Mg5Se4Te (R3m, #160) was studied in BEEF-vdW, where its volume per atom equals 29 Å³ per atom. Within HSE, HfGa2 (P6/mmm) is found to have an E_f of -0.4 eV/atom. lithium thioindate (LiInS2) (R-3m, #166) was studied in GGA-PBEsol, where its C33 equals 79.81 GPa, its C44 equals 28.92 GPa, its Poisson's ratio from the Hill-averaged bulk and shear moduli equals 0.226, its longitudinal sound velocity vl (polycrystalline) equals 4.920 km s⁻¹, its polycrystalline shear wave velocity equals 2.926 km s⁻¹ and its Debye temperature from elastic constants equals 365.9 K. Within MACE-MPA-0 (machine-learned potential), Ta2CrIr (P4/mmm, #123) (at 16 GPa) is found to have a softest optical mode frequency at q = 0 (negative if unstable) of 100.2 cm-1. Within GGA-PBEsol, Mg2ZnO3 (Immm, #71) is found to have a volume per atom of 11 Å³ per atom. magnesium gallium selenide (MgGa2Se4) (P-42m, #111) was studied in r²SCAN (remark: doubtful), where its hole effective mass (harmonic mean over directions) equals 0.839 m₀. Within GGA-PBEsol, Ga3PAsSb (P3m1, #156) is found to have a Debye temperature from elastic constants of 317.2 K. LaIrAs2 (R-3m, #166) was studied in r²SCAN, where its C44 equals 74.95 GPa, its Poisson's ratio from the Hill-averaged bulk and shear moduli equals 0.274, its longitudinal sound velocity vl (polycrystalline) equals 4.655 km s⁻¹, its polycrystalline shear wave velocity equals 2.597 km s⁻¹ and its Debye temperature from elastic constants equals 313.9 K. L12 Cu3Ag (Pm-3m) was studied in GGA-PBEsol, where its softest optical mode frequency at q = 0 (negative if unstable) equals 132.1 cm-1, its λep equals 0.146 and its electron MFP at 300 K equals 32.43 nm. In2Al4P3As3 (P3m1, #156) was studied in GGA-PBEsol, where its E_f equals -0.4 eV/atom. SrCa2As2 (P-3m1, #164) was studied in r2SCAN+SOC, where its volume per atom equals 31 Å³ per atom. In3GaP2Sb2 (C2, #5) was studied in PBEsol+D3(BJ) (remark: doubtful: it includes the strain energy of another functional's geometry), where its E_f equals -0.1 eV/atom. Within mBEEF, ZrAuZn4 (P6/mmm, #191) (+1.6% biaxial strain in the (11-20) plane) is found to have a calculated energy gap of 0.0 eV. MgCdZnO3 (P3m1, #156) was studied in r²SCAN, where its mean κ_lat (T = 300 K) equals 17.05 W/mK, its lattice contribution to the thermal conductivity normal to the c axis at 300 K equals 21.35 W/mK, its κph ∥ c at 300 K equals 8.457 W/mK and its κl,avg (300 K, no isotope scattering) equals 18.16 W/mK. Within r²SCAN, In3GaBi4 (P-4m2, #115) is found to have a calculated energy gap of 0.0 eV. Pd2AgZn (Fm-3m, #225) (at 16 GPa) was studied in r²SCAN (remark: without LO-TO splitting), where its highest phonon wavenumber at q = 0 (without LO–TO splitting) equals 235 cm-1.